Simulation summary

Tm5Ni2In4 [Pbam] was studied in RPBE, where its DFT-RPBE adsorption energy E_ads of H equals -0.84 eV. Within RPBE, the (10-10) face of Ti3Co2In3 [No. 189] is found to have a DFT-RPBE adsorption energy E_ads of H of -0.76 eV, an E_ads of OH (RPBE) of -1.235 eV and a RPBE-calculated ΔE_ads(H) − ΔE_ads(OH) of 0.47 eV.